DFT results

At the r2SCAN with HSE06's shift level, Ta2O5–SiO2 glass (78.6 mol% Ta2O5, 21.4 mol% SiO2) (remark: a learned potential made the glass) shows a computed Tauc gap of 4.74 eV and a refractive index at 633 nm of 2.039.
At the r2SCAN with HSE06's shift level, amorphous Hf57Zr43 oxynitride with 20% N (remark: a learned potential made the glass) shows a computed Tauc gap of 3.68 eV and a refractive index at 633 nm of 2.318.
At the r2SCAN with HSE06's shift level, In2O3–SiO2 glass (85.2 mol% In2O3, 14.8 mol% SiO2) (remark: a learned potential made the glass) shows a refractive index at 633 nm of 2.089.
According to DFT (r2SCAN), Ga2O3–SnO2–In2O3–ZnO glass (25 mol% Ga2O3, 33.3 mol% SnO2, 13.9 mol% In2O3, 27.8 mol% ZnO) (remark: a learned potential made the glass) has a low-frequency dielectric constant of 13.4.
At the r2SCAN with HSE06's shift level, TiO2–GeO2–Ta2O5 glass (45.6 mol% TiO2, 37.4 mol% GeO2, 17 mol% Ta2O5) (remark: a learned potential made the glass) shows a computed Tauc gap of 4.41 eV and a refractive index at 633 nm of 2.038.
At the DFT (r2SCAN) level, Al2O3–CaO–SiO2 glass (30.7 mol% Al2O3, 52.3 mol% CaO, 17 mol% SiO2) (remark: a learned potential made the glass) shows a low-frequency dielectric constant of 9.94.
According to r2SCAN+rVV10, ZnO–MgO–Ga2O3 glass (69.5 mol% ZnO, 23.5 mol% MgO, 7 mol% Ga2O3) (remark: a learned potential made the glass) has a density ρ of 4.902 g cm⁻³, a Young's modulus of 95.7 GPa, an average coordination number of the cations of 4.17, an average nearest-neighbor bond length of 1.969 Å and an energy of formation ΔE_f of -1.88 eV per atom.
According to DFT (r2SCAN), Si0.8Ca0.2O0.92N0.59 glass (remark: a learned potential made the glass) has a low-frequency dielectric constant of 7.96.
According to r2SCAN+rVV10, amorphous Hf57Lu37Si6 oxide (remark: a learned potential made the glass) has a density ρ of 8.906 g cm⁻³, a Young's modulus of 126 GPa, an average coordination number of the cations of 6.14, an average nearest-neighbor bond length of 2.141 Å and an energy of formation ΔE_f of -3.70 eV per atom.
According to DFT (r2SCAN), ZnO-In2O3-SnO2 glass (molar ratio 57.8:15.6:26.6) (remark: a learned potential made the glass) has a low-frequency dielectric constant of 15.5.
According to r2SCAN+rVV10, amorphous Si66Zr19La15 oxynitride with 31% N (remark: a learned potential made the glass) has a density ρ of 3.919 g cm⁻³, a Young's modulus of 113 GPa, an average coordination number of the cations of 4.84, an average nearest-neighbor bond length of 1.981 Å and an energy of formation ΔE_f of -2.58 eV per atom.
At the r2SCAN+rVV10 level, Ga11As50Te39 glass (at.%) (remark: a learned potential made the glass) shows a density ρ of 5.218 g cm⁻³, a Young's modulus of 23.6 GPa, a ⟨CN⟩ of 2.82, an average nearest-neighbor bond length of 2.590 Å and an energy of formation ΔE_f of 0.0106 eV per atom.
According to r2SCAN+rVV10, HfO2–SiO2–La2O3 glass (55.6 mol% HfO2, 33.3 mol% SiO2, 11.1 mol% La2O3) (remark: a learned potential made the glass) has a density ρ of 6.707 g cm⁻³, a Young's modulus of 108 GPa, an average coordination number of the cations of 5.79, an average nearest-neighbor bond length of 2.118 Å and an energy of formation ΔE_f of -3.52 eV per atom.
At the r2SCAN with HSE06's shift level, Al2O3–Y2O3–HfO2 glass (47.1 mol% Al2O3, 18.2 mol% Y2O3, 34.7 mol% HfO2) (remark: a learned potential made the glass) shows a computed Tauc gap of 5.77 eV and a refractive index at 633 nm of 1.843.
According to r2SCAN with HSE06's shift, SiO0.38N1.08 glass (remark: a learned potential made the glass) has a computed Tauc gap of 5.03 eV and a refractive index at 633 nm of 1.906.
At the DFT (r2SCAN) level, amorphous Si76La24 oxide (remark: a learned potential made the glass) shows a per-atom formation energy of -3.109 eV per atom.
According to r2SCAN with HSE06's shift, amorphous Al60Hf28Si12 oxynitride with 30% N (remark: a learned potential made the glass) has a computed Tauc gap of 4.51 eV and a refractive index at 633 nm of 1.948.
At the r2SCAN with HSE06's shift level, amorphous Ta63Ga37 oxide (remark: a learned potential made the glass) shows a computed Tauc gap of 4.77 eV and a refractive index at 633 nm of 1.985.
According to DFT (r2SCAN), Si0.59Al0.3Zr0.11O1.04N0.54 glass (remark: a learned potential made the glass) has a low-frequency dielectric constant of 8.15.
According to r2SCAN+rVV10, Al0.41Hf0.36Zr0.23O0.9N0.6 glass (remark: a learned potential made the glass) has a density ρ of 6.486 g cm⁻³, a Young's modulus of 159 GPa, an average coordination number of the cations of 5.22, an average nearest-neighbor bond length of 2.036 Å and an energy of formation ΔE_f of -2.67 eV per atom.
At the r2SCAN+D3 level, Ge38Si19Se43 glass (at.%) (remark: a learned potential made the glass) shows a per-atom formation energy of -0.102 eV per atom.
At the r2SCAN+rVV10 level, SiO2–CaO–Al2O3 glass (45.1 mol% SiO2, 39.3 mol% CaO, 15.6 mol% Al2O3) (remark: a learned potential made the glass) shows a density ρ of 2.816 g cm⁻³, a Young's modulus of 87.8 GPa, an average coordination number of the cations of 4.80, an average nearest-neighbor bond length of 1.993 Å and an energy of formation ΔE_f of -3.21 eV per atom.
According to r2SCAN with HSE06's shift, HfO2–SiO2–La2O3 glass (58.4 mol% HfO2, 33.5 mol% SiO2, 8.1 mol% La2O3) (remark: a learned potential made the glass) has a computed Tauc gap of 5.81 eV and a refractive index at 633 nm of 1.904.
At the r2SCAN with HSE06's shift level, La2O3–Y2O3–TiO2 glass (51.3 mol% La2O3, 16.8 mol% Y2O3, 31.9 mol% TiO2) (remark: a learned potential made the glass) shows a computed Tauc gap of 4.69 eV and a refractive index at 633 nm of 2.087.